Simulation summary

Task: estimate the r2SCAN + spin-orbit coupling result for electrons in Ca$_2$ZnO$_3$ (Cmc2$_1$, No. 36).
Answer: Seebeck coefficient at 600 K (doping 1e+18 per cm³) -473 μV/K, Seebeck coefficient at 600 K (doping 1e+19 per cm³) -278 μV/K and Seebeck coefficient at 600 K (doping 1e+20 per cm³) -110 μV/K

Task: estimate the HSE06 + spin-orbit coupling result for electrons in Na$_2$CuAs (Cmcm, No. 63).
Answer: Seebeck coefficient at 600 K (doping 1e+18 per cm³) -557 μV/K, Seebeck coefficient at 600 K (doping 1e+19 per cm³) -362 μV/K, Seebeck coefficient at 600 K (doping 1e+20 per cm³) -182 μV/K and Seebeck coefficient at 600 K (doping 1e+21 per cm³) -62 μV/K

Q: What does r2SCAN + spin-orbit coupling give for holes in LaAgF$_4$ (P4/mmm, No. 123) (remark: The holes are so heavy that they may hop rather than move in bands, which the calculation assumes)?
A: The Seebeck coefficient at 600 K (doping 1e+18 per cm³) is 859 μV/K, the Seebeck coefficient at 600 K (doping 1e+19 per cm³) is 661 μV/K, the Seebeck coefficient at 600 K (doping 1e+20 per cm³) is 462 μV/K and the Seebeck coefficient at 600 K (doping 1e+21 per cm³) is 263 μV/K.

Q: What does HSE06 + spin-orbit coupling give for holes in lithium fluorosulfonate (C2/m, No. 12) (remark: The holes are so heavy that they may hop rather than move in bands, which the calculation assumes)?
A: The Seebeck coefficient at 600 K (doping 1e+18 per cm³) is 808 μV/K, the Seebeck coefficient at 600 K (doping 1e+19 per cm³) is 610 μV/K, the Seebeck coefficient at 600 K (doping 1e+20 per cm³) is 411 μV/K and the Seebeck coefficient at 600 K (doping 1e+21 per cm³) is 215 μV/K.

Q: What does r2SCAN + spin-orbit coupling give for holes in Sc$_3$IrC$_4$ (Immm, No. 71) (remark: The undoped crystal's own electrons and holes change the coefficient by 10 μV/K or more up to 10²¹ per cm³ at 300 K, up to 10²¹ at 600 K and up to 10²¹ at 900 K, and the second set's often at heavier doping and lower temperature too. Those values hang on the overlap, and on giving electrons and holes the same relaxation time. r2SCAN can close a real gap)?
A: The Seebeck coefficient at 600 K (doping 1e+18 per cm³) is 15 μV/K, the Seebeck coefficient at 600 K (doping 1e+19 per cm³) is 15 μV/K, the Seebeck coefficient at 600 K (doping 1e+20 per cm³) is 15 μV/K and the Seebeck coefficient at 600 K (doping 1e+21 per cm³) is 13 μV/K.

Task: estimate the r2SCAN + spin-orbit coupling result for holes in ordered Ba$_{0.5}$Sr$_{1.5}$CaMoO$_6$ (R3m, No. 160).
Answer: Seebeck coefficient at 600 K (doping 1e+18 per cm³) 808 μV/K, Seebeck coefficient at 600 K (doping 1e+19 per cm³) 610 μV/K, Seebeck coefficient at 600 K (doping 1e+20 per cm³) 411 μV/K and Seebeck coefficient at 600 K (doping 1e+21 per cm³) 214 μV/K

Task: estimate the r2SCAN + spin-orbit coupling result for electrons in BaTa$_2$N$_4$ (Cc, No. 9).
Answer: Seebeck coefficient at 600 K (doping 1e+18 per cm³) -737 μV/K, Seebeck coefficient at 600 K (doping 1e+19 per cm³) -539 μV/K, Seebeck coefficient at 600 K (doping 1e+20 per cm³) -343 μV/K and Seebeck coefficient at 600 K (doping 1e+21 per cm³) -159 μV/K

Task: estimate the r2SCAN + spin-orbit coupling result for holes in Ba$_2$Sr(PO$_4$)$_2$ (R$\bar{3}$m, No. 166).
Answer: Seebeck coefficient at 600 K (doping 1e+18 per cm³) 776 μV/K, Seebeck coefficient at 600 K (doping 1e+19 per cm³) 578 μV/K, Seebeck coefficient at 600 K (doping 1e+20 per cm³) 381 μV/K and Seebeck coefficient at 600 K (doping 1e+21 per cm³) 190 μV/K

Task: estimate the HSE06 + spin-orbit coupling result for holes in C$_6$H$_4$Cu$_2$N$_4$S$_2$ (P2$_1$/c, No. 14).
Answer: Seebeck coefficient at 600 K (doping 1e+18 per cm³) 712 μV/K, Seebeck coefficient at 600 K (doping 1e+19 per cm³) 514 μV/K, Seebeck coefficient at 600 K (doping 1e+20 per cm³) 320 μV/K and Seebeck coefficient at 600 K (doping 1e+21 per cm³) 145 μV/K

Task: estimate the HSE06 + spin-orbit coupling result for electrons in CsYZnSe$_3$ (Cmcm, No. 63).
Answer: Seebeck coefficient at 600 K (doping 1e+18 per cm³) -581 μV/K, Seebeck coefficient at 600 K (doping 1e+19 per cm³) -384 μV/K, Seebeck coefficient at 600 K (doping 1e+20 per cm³) -196 μV/K and Seebeck coefficient at 600 K (doping 1e+21 per cm³) -62 μV/K

Task: estimate the r2SCAN + spin-orbit coupling result for electrons in Ca$_5$Ga$_2$Sb$_6$ (Pbam, No. 55) (remark: The undoped crystal's own electrons and holes change the coefficient by 10 μV/K or more up to 10¹⁹ per cm³ at 300 K, up to 10²⁰ at 600 K and up to 10²⁰ at 900 K, and the second set's often at heavier doping and lower temperature too. Those values hang on the gap, and on giving electrons and holes the same relaxation time. r2SCAN usually makes a gap too narrow. HSE06 gives these bands a gap of 0.30 eV).
Answer: Seebeck coefficient at 600 K (doping 1e+18 per cm³) -28 μV/K, Seebeck coefficient at 600 K (doping 1e+19 per cm³) -63 μV/K, Seebeck coefficient at 600 K (doping 1e+20 per cm³) -133 μV/K and Seebeck coefficient at 600 K (doping 1e+21 per cm³) -16 μV/K

Task: estimate the HSE06 + spin-orbit coupling result for electrons in Al$_8$C$_3$N$_4$ (R$\bar{3}$m, No. 166).
Answer: Seebeck coefficient at 600 K (doping 1e+18 per cm³) -10 μV/K, Seebeck coefficient at 600 K (doping 1e+19 per cm³) -10 μV/K, Seebeck coefficient at 600 K (doping 1e+20 per cm³) -10 μV/K and Seebeck coefficient at 600 K (doping 1e+21 per cm³) -20 μV/K

Q: What does r2SCAN + spin-orbit coupling give for holes in TlErSe2 (R-3m)?
A: The Seebeck coefficient at 600 K (doping 1e+18 per cm³) is 431 μV/K, the Seebeck coefficient at 600 K (doping 1e+19 per cm³) is 240 μV/K and the Seebeck coefficient at 600 K (doping 1e+20 per cm³) is 89 μV/K.

Task: estimate the hybrid DFT (HSE06) result for holes in Ge$_3$Si$_2$O(PO$_4$)$_6$ (P$\bar{3}$1c, No. 163) (remark: The holes are so heavy that they may hop rather than move in bands, which the calculation assumes).
Answer: Seebeck coefficient at 600 K (doping 1e+18 per cm³) 782 μV/K, Seebeck coefficient at 600 K (doping 1e+19 per cm³) 584 μV/K, Seebeck coefficient at 600 K (doping 1e+20 per cm³) 385 μV/K and Seebeck coefficient at 600 K (doping 1e+21 per cm³) 186 μV/K

Task: estimate the r2SCAN + spin-orbit coupling result for electrons in BiCdSe$_2$I (C2/m, No. 12) (remark: The undoped crystal's own electrons and holes change the coefficient by 10 μV/K or more up to 10¹⁸ per cm³ at 900 K, and the second set's often at heavier doping and lower temperature too. Those values hang on the gap, and on giving electrons and holes the same relaxation time. r2SCAN usually makes a gap too narrow. HSE06 gives these bands a gap of 1.58 eV).
Answer: Seebeck coefficient at 600 K (doping 1e+18 per cm³) -614 μV/K, Seebeck coefficient at 600 K (doping 1e+19 per cm³) -416 μV/K, Seebeck coefficient at 600 K (doping 1e+20 per cm³) -222 μV/K and Seebeck coefficient at 600 K (doping 1e+21 per cm³) -32 μV/K

Q: What does HSE06 + spin-orbit coupling give for electrons in SrYAuTe3 (P21/m)?
A: The Seebeck coefficient at 600 K (doping 1e+18 per cm³) is -478 μV/K, the Seebeck coefficient at 600 K (doping 1e+19 per cm³) is -284 μV/K and the Seebeck coefficient at 600 K (doping 1e+20 per cm³) is -118 μV/K.